Calculated properties

compound, space group, case, theory, remark, result
PtNiAl2, Fm-3m, -, PBEsol+DMFT, -, largest screened d-shell local moment in the paramagnetic phase 0.051 μ_B; largest unscreened (instantaneous) d-shell local moment 0.924 μ_B; quasiparticle mass enhancement factor m*/m_b 1.125
SrOsFeO6, P-31m, -, PBEsol+DMFT, not the ground state, largest screened d-shell local moment in the paramagnetic phase 2.945 μ_B; largest unscreened (instantaneous) d-shell local moment 3.197 μ_B
Ti7Ga2O6, C2/m, -, PBEsol+DMFT, -, largest screened d-shell local moment in the paramagnetic phase 0.221 μ_B; largest unscreened (instantaneous) d-shell local moment 1.522 μ_B; quasiparticle mass enhancement factor m*/m_b 1.273
Mn2CrTiS6, R3, -, PBEsol+DMFT, not the ground state, largest screened d-shell local moment in the paramagnetic phase 3.930 μ_B; largest unscreened (instantaneous) d-shell local moment 4.054 μ_B
La2PdCuO6, R-3, "+3% biaxial strain in the (0001) plane, other dimensions held", PBEsol+DMFT, -, largest screened d-shell local moment in the paramagnetic phase 0.838 μ_B; largest unscreened (instantaneous) d-shell local moment 1.121 μ_B
MoZn4Cd2, I4/mmm, -, PBEsol+DMFT, -, largest screened d-shell local moment in the paramagnetic phase 0.364 μ_B; largest unscreened (instantaneous) d-shell local moment 1.748 μ_B; quasiparticle mass enhancement factor m*/m_b 1.242
Mn3Pd5, P2/m, -, PBEsol+DMFT, -, largest screened d-shell local moment in the paramagnetic phase 3.979 μ_B; largest unscreened (instantaneous) d-shell local moment 4.068 μ_B
Mg3MoN3, Cmcm, -0.8% biaxial strain in the (001) plane, PBEsol+DMFT, -, largest screened d-shell local moment in the paramagnetic phase 0.061 μ_B; largest unscreened (instantaneous) d-shell local moment 1.683 μ_B; quasiparticle mass enhancement factor m*/m_b 1.091
TiMoCo4Ag2, P-4m2, -, PBEsol+DMFT, -, largest screened d-shell local moment in the paramagnetic phase 0.172 μ_B; largest unscreened (instantaneous) d-shell local moment 1.798 μ_B; quasiparticle mass enhancement factor m*/m_b 1.349
Cs2CrF5, P4/mmm, -, PBEsol+DMFT, -, largest screened d-shell local moment in the paramagnetic phase 2.927 μ_B; largest unscreened (instantaneous) d-shell local moment 3.010 μ_B
Sc2MnCuGa4, Amm2, -, PBEsol+DMFT, -, largest screened d-shell local moment in the paramagnetic phase 2.428 μ_B; largest unscreened (instantaneous) d-shell local moment 2.884 μ_B
Hf3FeRh2, P4/mmm, +2.4% biaxial strain in the (001) plane, PBEsol+DMFT, -, largest screened d-shell local moment in the paramagnetic phase 0.741 μ_B; largest unscreened (instantaneous) d-shell local moment 1.823 μ_B; quasiparticle mass enhancement factor m*/m_b 1.536
MnAgCuAl, F-43m, -, PBEsol+DMFT, -, largest screened d-shell local moment in the paramagnetic phase 3.492 μ_B; largest unscreened (instantaneous) d-shell local moment 3.628 μ_B
Mn7NiN2, P4/mmm, on the lattice of Mn7PdN2, PBEsol+DMFT, -, largest screened d-shell local moment in the paramagnetic phase 3.176 μ_B; largest unscreened (instantaneous) d-shell local moment 3.422 μ_B
V2ReS3Se3, Cm, -, PBEsol+DMFT, -, largest screened d-shell local moment in the paramagnetic phase 0.398 μ_B; largest unscreened (instantaneous) d-shell local moment 1.821 μ_B; quasiparticle mass enhancement factor m*/m_b 1.416
Ta5Mn4Co, P4/mmm, at 16 GPa, PBEsol+DMFT, -, largest screened d-shell local moment in the paramagnetic phase 0.708 μ_B; largest unscreened (instantaneous) d-shell local moment 1.730 μ_B; quasiparticle mass enhancement factor m*/m_b 1.685